{"formula": "Pt3Al2", "sg": "P6_3/mmc", "case": "(0001) face, t_film = 6.5 Å", "xc": "HSE06 hybrid DFT", "remark": "doubtful", "vacuum work function [eV]": 4.89}
{"formula": "Fe5PtPd3Ni", "sg": "P4mm", "xc": "GGA-PBEsol", "net spin moment [μB/atom]": 1.62}
{"formula": "LaLu3Al4O12", "sg": "Im-3m", "xc": "HSE06 hybrid DFT", "heat of formation [eV per atom]": -3.28}
{"formula": "NiZnAl4", "sg": "I41/amd", "case": "(110) surface, 8.2 Å film", "xc": "BEEF-vdW", "vacuum work function [eV]": 4.63}
{"formula": "Co4AgAl5", "sg": "P4/mmm", "case": "(1 1 0) face, t_film = 6.0 Å", "xc": "r2SCAN meta-GGA", "surface formation energy [J m⁻²]": 2.14}
{"formula": "AuInSb", "sg": "F-43m", "case": "silicon replacing antimony, substituted fraction x = 1/8", "xc": "r2SCAN meta-GGA", "unit cell dimension a [Å]": 6.682, "average distance from the impurity site to the 4 nearest atoms [Å]": 2.509, "relative change in volume per atom [%]": -1.642}
{"formula": "ScSiTe3", "sg": "P-31m", "case": "sheet, 2 layers", "xc": "r²SCAN+rVV10", "valence band maximum below the vacuum level [eV]": 5.61}
{"formula": "CaZrIr2", "sg": "P4/mmm", "xc": "HISS", "D(E) averaged from about 0.4 eV below to about 0.4 eV above EF [states/eV per atom]": 0.269}